DFT results

Nb$_6$Mo$_5$Rh (C2/m), neutral rhodium-on-molybdenum antisite defect (site 2 of 3), calculated in a cell of 24 atoms by DFT-r2SCAN (remark: doubtful: the average over energy may be far from the value at the Fermi level itself, and can even change the other way) -> density of electronic states g(E) within roughly 0.4 eV on either side of the Fermi level 0.556 states/eV per atom
Mg$_2$Pd$_3$Sb (P$\bar{3}$m1), neutral magnesium-on-antimony antisite defect, calculated in a cell of 36 atoms by DFT-PBEsol -> density of electronic states g(E) within roughly 0.4 eV on either side of the Fermi level 0.365 states/eV per atom
Hf$_3$Cu$_4$Si$_2$ (P$\bar{6}$2m), cobalt-on-copper substitution (12-fold site), 1/12 substitution by DFT-r2SCAN -> density of electronic states g(E) within roughly 0.4 eV on either side of the Fermi level 0.350 states/eV per atom
Ir4Pd5 (I4/mmm) by DFT-r2SCAN -> density of electronic states g(E) within roughly 0.4 eV on either side of the Fermi level 1.341 states/eV per atom
Ca$_2$Sc$_3$Se$_6$ (C2/m) by SG4 -> density of electronic states g(E) within roughly 0.4 eV on either side of the Fermi level 0.314 states/eV per atom
CoAg$_2$Cu (Cm), gold-on-copper substitution, 1/9 substitution by DFT-r2SCAN -> density of electronic states g(E) within roughly 0.4 eV on either side of the Fermi level 0.436 states/eV per atom, spin polarization near E$_F$ -36.65 %, net spin magnetization integrated over the cell 17.05 μ_B, maximum local spin moment 2.064 μ_B
Zr$_5$Ti$_3$N$_8$ (Cmm2), tantalum-on-zirconium substitution (site 1 of 4), 1/10 substitution by DFT-HSE06 -> density of electronic states g(E) within roughly 0.4 eV on either side of the Fermi level 0.307 states/eV per atom
Zr$_8$N$_7$ (C2/m) by DFT-r2SCAN -> density of electronic states g(E) within roughly 0.4 eV on either side of the Fermi level 0.316 states/eV per atom
Cu2C3S3 (P-1), Be substituting for Cu (site 2 of 3), 1 in 8 by MS1 -> density of electronic states g(E) within roughly 0.4 eV on either side of the Fermi level 0.193 states/eV per atom
SrRhPF (P4/nmm), Sb substituting for P, 1 in 8 by DFT-r2SCAN -> density of electronic states g(E) within roughly 0.4 eV on either side of the Fermi level 0.400 states/eV per atom
BaSi$_2$ (P6/mmm), cesium-on-barium substitution, 6.25% Cs substitution by r2SCAN-L -> density of electronic states g(E) within roughly 0.4 eV on either side of the Fermi level 0.511 states/eV per atom
ZrIr$_2$In (P4/mmm), yttrium-on-zirconium substitution, 1/8 substitution by r2SCAN+SOC -> density of electronic states g(E) within roughly 0.4 eV on either side of the Fermi level 0.355 states/eV per atom
D019 WCo$_3$ (P6$_3$/mmc), gallium-on-cobalt substitution, 16.7% Ga substitution by DFT (LDA) -> density of electronic states g(E) within roughly 0.4 eV on either side of the Fermi level 0.901 states/eV per atom, net spin magnetization integrated over the cell 0.000 μ_B, maximum local spin moment 0.000 μ_B
Ba$_2$ZnSi$_3$ (Fmmm), neutral vacant silicon site (site 1 of 2), calculated in a cell of 24 atoms by DFT-PBEsol -> density of electronic states g(E) within roughly 0.4 eV on either side of the Fermi level 0.540 states/eV per atom
Sc3Te4 (Pbam), S substituting for Te (4-fold site), 1 in 16 by r2SCAN+SOC -> density of electronic states g(E) within roughly 0.4 eV on either side of the Fermi level 0.388 states/eV per atom
Pt$_2$Cu (I4$_1$/amd) by DFT-HSE06 (remark: doubtful) -> density of electronic states g(E) within roughly 0.4 eV on either side of the Fermi level 0.257 states/eV per atom
Hf$_2$AlSi$_2$ (Immm) by TM -> density of electronic states g(E) within roughly 0.4 eV on either side of the Fermi level 0.424 states/eV per atom
Sc$_2$RhGa$_8$ (P4/mmm), neutral vacant scandium site, calculated in a cell of 33 atoms by DFT-PBEsol (remark: doubtful: it relaxed to a cell whose proportions differ from the given one's by over 8%) -> density of electronic states g(E) within roughly 0.4 eV on either side of the Fermi level 0.353 states/eV per atom
Sc$_3$RhCu$_2$Al$_3$ (P$\bar{6}$2m) by vdW-DF3-opt1 -> density of electronic states g(E) within roughly 0.4 eV on either side of the Fermi level 0.730 states/eV per atom
Ti$_2$InN MAX phase, gallium-on-indium substitution, 1/8 substitution by DFT (LDA) -> density of electronic states g(E) within roughly 0.4 eV on either side of the Fermi level 0.515 states/eV per atom
MnFe$_4$Co$_2$Ni (I4/mmm), neutral manganese-on-nickel antisite defect, calculated in a cell of 32 atoms by DFT-r2SCAN -> density of electronic states g(E) within roughly 0.4 eV on either side of the Fermi level 0.619 states/eV per atom, spin polarization near E$_F$ -42.86 %, net spin magnetization integrated over the cell 77.38 μ_B, maximum local spin moment 3.067 μ_B
In$_3$Se$_4$, sheet by DFT-PBEsol -> density of electronic states g(E) within roughly 0.4 eV on either side of the Fermi level 0.179 states/eV per atom
Ca$_3$Mg$_2$Al (Cmmm) by DFT-r2SCAN -> density of electronic states g(E) within roughly 0.4 eV on either side of the Fermi level 0.673 states/eV per atom
YRh$_4$Ga$_2$Al (R$\bar{3}$m), neutral rhodium-on-gallium antisite defect, calculated in a cell of 32 atoms by DFT-HSE06 -> density of electronic states g(E) within roughly 0.4 eV on either side of the Fermi level 0.254 states/eV per atom
Ta$_2$Pd$_9$Ga (P4/mmm), neutral vacant tantalum site, calculated in a cell of 24 atoms by DFT-r2SCAN -> density of electronic states g(E) within roughly 0.4 eV on either side of the Fermi level 0.502 states/eV per atom
MgLa$_2$Y (P4mm), tantalum-on-yttrium substitution, 1/8 substitution by DFT (LDA) (remark: doubtful: the cells may differ in a second way, such as a distortion that only some of them made, so their differences needn't come from the stated change) -> density of electronic states g(E) within roughly 0.4 eV on either side of the Fermi level 1.274 states/eV per atom
Mg$_4$YPt$_5$ (P4/mmm) by DFT-PBEsol -> density of electronic states g(E) within roughly 0.4 eV on either side of the Fermi level 0.308 states/eV per atom
CoNi$_3$Al$_4$ (Pmmm), gold-on-nickel substitution (site 2 of 2), 1/12 substitution by DFT-PBEsol -> density of electronic states g(E) within roughly 0.4 eV on either side of the Fermi level 0.485 states/eV per atom, spin polarization near E$_F$ 0.03 %, net spin magnetization integrated over the cell 0.763 μ_B, maximum local spin moment 0.188 μ_B
IrAgCu2Al4 (P3m1) by DFT (LDA) -> density of electronic states g(E) within roughly 0.4 eV on either side of the Fermi level 0.239 states/eV per atom
Sr2Pt3AgGe4 (C222), In substituting for Ge (site 3 of 3), 1 in 12 by DFT-HSE06 -> density of electronic states g(E) within roughly 0.4 eV on either side of the Fermi level 0.351 states/eV per atom
Sn$_4$Si$_3$Ge$_5$ (Cm), gallium-on-tin substitution (site 2 of 4), 25% Ga substitution by DFT (LDA) -> density of electronic states g(E) within roughly 0.4 eV on either side of the Fermi level 0.186 states/eV per atom
AgSn$_5$Sb$_4$ (Fmmm) by DFT-r2SCAN -> density of electronic states g(E) within roughly 0.4 eV on either side of the Fermi level 0.461 states/eV per atom